r²SCAN+rVV10 predicts that tricarbonyl(trimethylenemethane)ruthenium adsorbed on a full inhibitor layer of (tert-butyl)(dimethylamino)dimethylsilane (bound by SiMe2(tBu)(NMe2) + H* → SiC6H15* + C2H7N; 0.7 per nm²) on methylated amorphous SiO2 (a model of SiOCH), with 2.8 Si-CH3 and 1.4 OH per nm² (1.45 nm² cell) (remark: one patch of a glass that a learned potential made; the slab may have a lower form) has a nearest-neighbour distance from the molecule's O to surface H of 2.60 Å, a vertical position of the precursor's Ru atom relative to the topmost non-hydrogen atom of the unperturbed layer, positive above of -0.8 Å and a net Bader charge on the adsorbed molecule of 0.00 e.